First-principles data

crystal	functional	remark	result
melt-quenched amorphous SiMgOxNy (Si:Mg = 87:13, O:N = 34:66)	r²SCAN+rVV10	a learned potential made the glass; this method failed its lab check; its conductivities tend to be low	thermal conductivity at 600 K from Allen-Feldman theory 1.56 W/mK
melt-quenched amorphous Al0.67Hf0.17La0.16O1.585	r²SCAN+rVV10	a learned potential made the glass; this method failed its lab check; its conductivities tend to be low	thermal conductivity at 100 K from Allen-Feldman theory 0.398 W/mK; thermal conductivity at 150 K from Allen-Feldman theory 0.590 W/mK; thermal conductivity at 200 K from Allen-Feldman theory 0.737 W/mK; thermal conductivity at 250 K from Allen-Feldman theory 0.846 W/mK; thermal conductivity at 400 K from Allen-Feldman theory 1.03 W/mK; thermal conductivity at 500 K from Allen-Feldman theory 1.09 W/mK
amorphous Hf67Y19Zr14 oxynitride with 47% N	r²SCAN+rVV10	a learned potential made the glass; this method failed its lab check; its conductivities tend to be low	thermal conductivity at 600 K from Allen-Feldman theory 0.943 W/mK
amorphous Zn47Si21Sn17W15 oxide	r²SCAN+rVV10	a learned potential made the glass; this method failed its lab check; its conductivities tend to be low	thermal conductivity at 600 K from Allen-Feldman theory 0.731 W/mK
melt-quenched amorphous Al0.39Hf0.37Mg0.24O1.565	r²SCAN+rVV10	a learned potential made the glass; this method failed its lab check; its conductivities tend to be low	thermal conductivity at 600 K from Allen-Feldman theory 1.18 W/mK
melt-quenched amorphous C-H (43 at.% H, balance C, density 2.481 g/cm³)	r²SCAN+rVV10	a learned potential made the glass; the glass is under strong stress; this method failed its lab check; its conductivities tend to be low	thermal conductivity at 100 K from Allen-Feldman theory 0.406 W/mK; thermal conductivity at 150 K from Allen-Feldman theory 0.734 W/mK; thermal conductivity at 200 K from Allen-Feldman theory 1.05 W/mK; thermal conductivity at 250 K from Allen-Feldman theory 1.33 W/mK; thermal conductivity at 400 K from Allen-Feldman theory 1.96 W/mK; thermal conductivity at 500 K from Allen-Feldman theory 2.23 W/mK
melt-quenched amorphous Ti0.57Te0.43O2	r²SCAN+rVV10	a learned potential made the glass; this method failed its lab check; its conductivities tend to be low	thermal conductivity at 600 K from Allen-Feldman theory 0.889 W/mK
melt-quenched amorphous Zr0.58Si0.23Ti0.19O2	r²SCAN+rVV10	a learned potential made the glass; this method failed its lab check; its conductivities tend to be low	thermal conductivity at 100 K from Allen-Feldman theory 0.441 W/mK; thermal conductivity at 150 K from Allen-Feldman theory 0.623 W/mK; thermal conductivity at 200 K from Allen-Feldman theory 0.754 W/mK; thermal conductivity at 250 K from Allen-Feldman theory 0.848 W/mK; thermal conductivity at 400 K from Allen-Feldman theory 1.00 W/mK; thermal conductivity at 500 K from Allen-Feldman theory 1.05 W/mK
melt-quenched amorphous As0.37Sb0.22Te0.41	r²SCAN+rVV10	a learned potential made the glass; this method failed its lab check; its conductivities tend to be low	thermal conductivity at 100 K from Allen-Feldman theory 0.134 W/mK; thermal conductivity at 150 K from Allen-Feldman theory 0.140 W/mK; thermal conductivity at 200 K from Allen-Feldman theory 0.142 W/mK; thermal conductivity at 250 K from Allen-Feldman theory 0.143 W/mK; thermal conductivity at 400 K from Allen-Feldman theory 0.144 W/mK; thermal conductivity at 500 K from Allen-Feldman theory 0.144 W/mK
amorphous Ge23Se39Te38	r²SCAN+rVV10	a learned potential made the glass; this method failed its lab check; its conductivities tend to be low	thermal conductivity at 100 K from Allen-Feldman theory 0.121 W/mK; thermal conductivity at 150 K from Allen-Feldman theory 0.126 W/mK; thermal conductivity at 200 K from Allen-Feldman theory 0.129 W/mK; thermal conductivity at 250 K from Allen-Feldman theory 0.130 W/mK; thermal conductivity at 400 K from Allen-Feldman theory 0.131 W/mK; thermal conductivity at 500 K from Allen-Feldman theory 0.131 W/mK
melt-quenched amorphous C-Si-H-N (16 at.% Si, 14 at.% H and 7 at.% N, balance C, density 2.438 g/cm³)	r²SCAN+rVV10	a learned potential made the glass; this method failed its lab check; its conductivities tend to be low	thermal conductivity at 100 K from Allen-Feldman theory 0.429 W/mK; thermal conductivity at 150 K from Allen-Feldman theory 0.711 W/mK; thermal conductivity at 200 K from Allen-Feldman theory 0.947 W/mK; thermal conductivity at 250 K from Allen-Feldman theory 1.14 W/mK; thermal conductivity at 400 K from Allen-Feldman theory 1.49 W/mK; thermal conductivity at 500 K from Allen-Feldman theory 1.63 W/mK
melt-quenched amorphous Zr0.5Bi0.3Pb0.2O1.65	r²SCAN+rVV10	a learned potential made the glass; this method failed its lab check; its conductivities tend to be low	thermal conductivity at 600 K from Allen-Feldman theory 0.661 W/mK
melt-quenched amorphous Al0.58Si0.42O1.71	r²SCAN+rVV10	a learned potential made the glass; this method failed its lab check; its conductivities tend to be low	thermal conductivity at 600 K from Allen-Feldman theory 1.36 W/mK
melt-quenched amorphous Sb0.11Te0.5Se0.39	r²SCAN+rVV10	a learned potential made the glass; this method failed its lab check; its conductivities tend to be low	thermal conductivity at 600 K from Allen-Feldman theory 0.152 W/mK
melt-quenched amorphous Ge0.34Te0.4Se0.26	r²SCAN+rVV10	a learned potential made the glass; this method failed its lab check; its conductivities tend to be low	thermal conductivity at 600 K from Allen-Feldman theory 0.136 W/mK
amorphous Sb50Ga13Ge7S30	r²SCAN+rVV10	a learned potential made the glass; the alloy has partly unmixed; this method failed its lab check; its conductivities tend to be low	thermal conductivity at 600 K from Allen-Feldman theory 0.178 W/mK